Calculated properties

Within mBEEF, In at the Au position (In_Au) (12-fold site) in tetragonal AlAu5Mg [P4/mmm, tetragonal] (1 out of 20) (remark: doubtful) is found to have a density of states within about 0.4 eV of the Fermi energy of 0.260 states/eV per atom.

The (001) surface of HfZrCu3 [Cmcm] (8.4 Å film) was studied in r2SCAN+SOC, where its density of states within about 0.2 eV of the Fermi energy equals 0.869 states/eV per atom.

Within BEEF-vdW, a neutral Ag vacancy defect (Vac_Ag) (next to 6 Ag and 6 Pd) in triclinic Ag5Pd2 [P-1, triclinic] (calculated in a cell of 28 atoms) is found to have a density of states within about 0.4 eV of the Fermi energy of 0.290 states/eV per atom.

the tetragonal Ga3Ti5(1 0 1) surface [I4/mcm, tetragonal] (8.9 Å thin film) was studied in HSE06, where its work function φ equals 3.94 eV.

Within rVV10, a two-dimensional crystal of monoclinic PtTe2 [C2/m, monoclinic] (2-layer) is found to have an average nearest-neighbor distance ⟨d_NN⟩ of 2.739 angstrom, a vertical distance between the top and bottom atoms of 8.899 angstrom and a mean interlayer d-spacing of 6.019 angstrom.

the tetragonal Mn5V4Nb(1 0 1) surface [P4/mmm, tetragonal] (8.5 Å thin film) was studied in r2SCAN+rVV10 (remark: doubtful: it includes the strain energy of another functional's geometry), where its surface energy σ equals 3.91 J/m^2.

Within EV93, the tetragonal AlRh4(1 1 0) surface [I4/m, tetragonal] (16.9 Å thin film) is found to have a density of states within about 0.2 eV of the Fermi energy of 1.147 states/eV per atom.

Hf2ZrTiAsS7 [P1] (close pair) was studied in HSE06+D3(BJ) (remark: doubtful: it includes the strain energy of another functional's geometry), where its defect–defect interaction energy (negative if attractive) equals -1.974 eV.

The neutral B self-interstitial (B_i) in tetragonal FeNb2B2 [P4/mbm, tetragonal] (calculated in a cell of 30 atoms) was studied in r2SCAN, where its density of states within about 0.4 eV of the Fermi energy equals 0.341 states/eV per atom, its spin polarisation in the vicinity of the Fermi level equals 10.97 %, its net spin magnetization integrated over the cell equals 11.22 μ_B and its highest spin magnetic moment among all atomic sites equals 2.163 μ_B.

Within PET-OMAD-S (machine-learned potential), the orthorhombic Sn2Au2Sb(0 1 0) surface [Cmc21, orthorhombic] (6.3 Å thin film) is found to have a surface energy σ of 0.55 J/m^2.

Within LDA, triclinic GaV8C4 [P-1, triclinic] is found to have a density of states within about 0.4 eV of the Fermi energy of 0.713 states/eV per atom.

Within r2SCAN+rVV10, a neutral Sn vacancy defect (Vac_Sn) (site 1 of 2) in triclinic HgSn3Pb2Te6 [P-1, triclinic] (calculated in a cell of 36 atoms) is found to have a density of states within about 0.4 eV of the Fermi energy of 0.338 states/eV per atom.

Cl at the O position (Cl_O) (5-fold site) in trigonal CrLiRbO4 [P31c, trigonal] (1 out of 24) was studied in HSE06 (remark: doubtful: the cell's symmetry or starting geometry may have kept it from a lower structure), where its computed E_gap (HOMO-LUMO) equals 2.471 eV.

Within HSE06, a (100)-cut slab of AlNiCoRu (thickness ~7 Å, Pt replacing the outermost Al atoms) is found to have a computed band gap of 0.00 eV.

Within MS1, the monoclinic Al3LaO6(0 0 1) surface [C2/c, monoclinic] (5.4 Å thin film) is found to have a computed band gap of 4.16 eV.

Within r2SCAN, tetragonal GaInNa2Se4 [I-4, tetragonal] is found to have an average volume per atom of 28.4 Å³/atom.

Within MACE-MPA-0 (machine-learned potential), triclinic InCdLiTe2Se [P1, triclinic] is found to have an average volume per atom of 32.1 Å³/atom.

Within LDA, tetragonal Ba2TeH2 [I4/mmm, tetragonal] is found to have a shear modulus (VRH average) of 20.60 GPa, a polycrystalline Young's modulus (Hill) of 52.68 GPa, an elastic stiffness coefficient c11 of 84.64 GPa, an elastic stiffness coefficient c12 of 21.59 GPa, an elastic stiffness coefficient c13 of 28.71 GPa and an elastic stiffness coefficient c33 of 44.20 GPa.

CaY4Pt5 [P4/mmm] was studied in PBEsol, where its formation energy equals -1.11 eV/atom.

Si at the Ga position (Si_Ga) in tetragonal Ga2InAs2Sb [I-4m2, tetragonal] (1 out of 10) was studied in r2SCAN, where its lattice parameter a equals 4.225 angstrom, its lattice constant c equals 18.00 angstrom, its average of the 4 shortest interatomic distances from the doping site equals 2.518 angstrom and its relative change in volume per atom equals 0.675 %.

Within HSE06, monoclinic Ga8Ir4FeMn [C2/m, monoclinic] is found to have a computed band gap of 0.00 eV.

Within PBEsol, the tetragonal Li2O(0 0 1) surface [P42/mnm, tetragonal] (10.7 Å thin film) is found to have a surface energy σ of 1.22 J/m^2.

Within mBEEF, the tetragonal AuNb(1 1 0) surface [P4/mmm, tetragonal] (8.0 Å thin film) (remark: doubtful: it includes the strain energy of another functional's geometry) is found to have a surface energy σ of 1.79 J/m^2.

A two-dimensional crystal of orthorhombic ordered SnSe1.5Te0.5 [Pmn21, orthorhombic] (number of layers: 1) was studied in r2SCAN+D3(BJ)-ATM, where its cleavage energy E_cl equals 0.25 J/m^2.

Ta2TiPt2Se10 [Cm] was studied in r2SCAN+D3(BJ), where its mean interlayer d-spacing equals 5.926 angstrom.

Within r2SCAN, tetragonal Ru5V4Sc [P4/mmm, tetragonal] is found to have a lattice parameter a of 3.014 angstrom, a lattice constant c of 15.30 angstrom, a density of 9.013 g/cm3, an average nearest-neighbor distance ⟨d_NN⟩ of 2.579 angstrom and a shortest interatomic distance of 2.544 angstrom.

Within r2SCAN, the tetragonal CuHf3(1 1 0) surface [P4/mmm, tetragonal] (8.8 Å thin film) is found to have a surface energy σ of 1.91 J/m^2.

hexagonal Ru3Cr [P-6m2, hexagonal] was studied in r2SCAN, where its density of states within about 0.4 eV of the Fermi energy equals 1.009 states/eV per atom.

Within PBEsol, rhombohedral LuNaPo2 [R-3m, rhombohedral] is found to have an elastic stiffness coefficient c13 of 17.95 GPa, an elastic stiffness coefficient c33 of 40.88 GPa, an elastic stiffness coefficient c44 of 18.24 GPa, a polycrystalline Poisson's ratio ν (Hill average) of 0.245, a polycrystalline longitudinal sound velocity of 2.599 km/s and a polycrystalline shear wave velocity of 1.511 km/s.

Within HSE06, tetragonal Ag2CaBaS2F2 [P4mm, tetragonal] is found to have an average volume per atom of 19.2 Å³/atom.

the monoclinic GaInSe3(0 1 0) surface [Cc, monoclinic] (17.9 Å thin film) was studied in HISS (remark: doubtful: it includes the strain energy of another functional's geometry), where its surface energy σ equals 0.33 J/m^2.

Within r2SCAN, the orthorhombic InBa2(0 1 0) surface [Pnma, orthorhombic] (11.7 Å thin film) is found to have an average nearest-neighbor distance ⟨d_NN⟩ of 3.500 angstrom, a distance between the top and bottom atomic planes of the slab of 9.328 angstrom and a shortest interatomic distance of 3.461 angstrom.